DFT results

Pd5 Si1 Y1 (P4/mmm), substitutional Ni on the Pd site (Ni_Pd) (12-fold site), 1 out of 20 by GGA-PBEsol → substitution energy 1.08 eV
Au1 Bi2 Sr1, (100) slab, about 7 Å thick, orientation given in the ordered crystal's axes, with barium in place of the outermost strontium by BEEF-vdW (remark: doubtful) → density of states within about 0.2 eV of the Fermi level 0.612 states/eV per atom
Pt1 Sb1 Se1 (P3m1), (11-20) slab, 7.8 Å slab by PET-OMat-S (machine-learned potential) → surface energy 0.67 J/m²
YMn2B2 (I4/mmm), (100) surface, 5.1 Å film by GGA-PBEsol → mean distance to the nearest neighbour 2.161 Å, distance between the film's outermost nuclei 3.461 Å, shortest distance between two atoms 1.880 Å